Computed values

GeSi$_3$O$_8$ in C2/m | WC | hole conductivity effective mass (directional harmonic mean): 1.270 m0
ScIn$_4$GaN$_6$ in C2/m, -0.8% biaxial strain in the (001) plane | GGA-PBEsol (remark: doubtful) | hole conductivity effective mass (directional harmonic mean): 0.642 m0
MgZn$_3$O$_4$ in Cm, +3% biaxial strain in the (001) plane | PW91 | hole conductivity effective mass (directional harmonic mean): 0.599 m0 | E(ε) − E(0): 11.42 meV/atom | average in-plane normal stress (+ tensile, − compressive): 4.840 GPa
layered perovskite KLaTiO$_4$, +0.8% biaxial strain in the (001) plane | DFT-LDA (remark: doubtful) | hole conductivity effective mass (directional harmonic mean): 5.494 m0
MgNiF$_4$ in Cmmm | GGA-PBE (remark: doubtful) | hole conductivity effective mass (directional harmonic mean): 8.359 m0
Pb$_4$S$_2$SeTe, freestanding sheet | GGA-PBE | hole conductivity effective mass (directional harmonic mean): 0.309 m0
alpha-Ga$_4$GeO$_8$, at 12 GPa | BLYP (remark: doubtful) | hole conductivity effective mass (directional harmonic mean): 3.321 m0
Ta$_2$NbVO$_{10}$ in Pm | GGA-PBEsol | hole conductivity effective mass (directional harmonic mean): 2.414 m0
CdSnSi$_2$O$_6$ in C2/c, -2.4% biaxial strain in the (001) plane | r²SCAN | hole conductivity effective mass (directional harmonic mean): 1.332 m0 | E(ε) − E(0): 9.361 meV/atom | average in-plane normal stress (+ tensile, − compressive): -4.772 GPa
W$_2$S$_3$Se, freestanding sheet, -1.5% uniaxial strain along a shortest lattice vector | GFN1-xTB (tight binding) | hole conductivity effective mass (directional harmonic mean): 0.721 m0 | E(ε) − E(0): 2.471 meV/atom | uniaxial stress (tension positive): -1.794 N/m
Ge$_5$SiN$_8$ in I$\bar{4}$ | PBE+D3 (remark: doubtful) | hole conductivity effective mass (directional harmonic mean): 1.491 m0
defect chalcopyrite CdGa$_2$Se$_4$ | GGA-PBE | hole conductivity effective mass (directional harmonic mean): 0.318 m0
CdHgBe$_3$Se$_5$ in Imm2 | vdW-DF2 | hole conductivity effective mass (directional harmonic mean): 0.325 m0
rock-salt RbH, -3% biaxial strain in the (001) plane, other dimensions held | DFT-LDA | hole conductivity effective mass (directional harmonic mean): 0.697 m0 | E(ε) − E(0): 6.237 meV/atom | average in-plane normal stress (+ tensile, − compressive): -1.442 GPa
K$_2$PtC$_2$ in P$\bar{3}$m1 | GGA-PBEsol (remark: doubtful) | hole conductivity effective mass (directional harmonic mean): 0.462 m0
Sc$_2$GaAlS$_6$ in R3 | GGA-PBEsol | hole conductivity effective mass (directional harmonic mean): 0.399 m0 | polycrystalline shear modulus in the Voigt-Reuss-Hill approximation: 27.11 GPa | Young's modulus (Voigt–Reuss–Hill average): 73.63 GPa | elastic stiffness constant C$_{11}$: 135.3 GPa | elastic stiffness constant C$_{12}$: 77.75 GPa